Computed values

PBEsol gives Mg<sub>2</sub>CdZn<sub>3</sub>Se<sub>6</sub> (P3m1) (+0.5% biaxial strain parallel to (11-20)) a directionally averaged hole effective mass (harmonic mean) of 0.377 m_0, an E(ε) − E(0) of 0.277 meV/atom and a ⟨σ<sub>∥</sub>⟩ (tension positive) of 0.444 GPa.
LDA predicts that Co<sub>4</sub>NiSi<sub>10</sub> (R-3m) (+1.6% biaxial strain parallel to (10-10)) has a calculated bandgap of 0.0 eV.
PBE gives SbBP<sub>2</sub> (P-4m2) a mean atomic volume of 18 A^3/atom.
SevenNet-l3i5 (machine-learned potential) gives HgSiO<sub>3</sub> (R32) an elastic stiffness constant C<sub>44</sub> of 29.55 GPa and a ν (Hill average) of 0.443.
LAK gives VMoN2 (P-6m2) a mean atomic volume of 10 A^3/atom.
PBEsol predicts that a sheet of TiSe2 (remark: without LO-TO splitting) has a highest-frequency Γ mode without LO–TO splitting of 309 cm-1.
PBEsol gives LiNiO<sub>2</sub> (C2/m) (+4.5% (100) biaxial strain, out-of-plane dimension fixed) a mean carrier speed at the Fermi energy of 1.539 10⁵ m/s, an electron spin polarization in an energy window around E<sub>F</sub> of 99.07 %, a largest on-site spin moment of 0.728 μB, an E(ε) − E(0) of 30.24 meV/atom and a ⟨σ<sub>∥</sub>⟩ (tension positive) of 11.69 GPa.
MACE-MPA-0 (machine-learned potential) gives SnSiGe2 (Pmm2) a Debye temperature Θ<sub>D</sub> from the average sound velocity of 274.7 K.
HSEsol gives an atomically thin sheet of ZrS<sub>2</sub> (same cell size and shape as PtS<sub>2</sub>) a calculated bandgap of 1.6 eV.
PBEsol gives MgZnPI (P3m1) a lowest zone-center optical phonon frequency (negative if imaginary) of 61.50 cm-1.
HSE06@PBE predicts that MoSeS (P-3m1) (-0.8% biaxial strain in the (0001) plane) has a calculated direct band gap of 1.293 eV.
PET-OMAD-S (machine-learned potential) predicts that ScInN2 (R-3m) (+2.4% biaxial strain in the (0001) plane, other dimensions held) has a lowest zone-center optical phonon frequency (negative if imaginary) of 132.5 cm-1.